Calculated properties

Compound & Symmetry & Case & Method & Volume [Å³/atom] \\
\hline
triclinic AlIn$_3$N$_2$PAs & P1, triclinic & uniaxial [001] strain of -3% & DFT (r2SCAN) & 19 \\
rhombohedral BaBi$_2$Al$_2$O$_7$ & R32, rhombohedral & - & hybrid DFT (HSE06) & 18 \\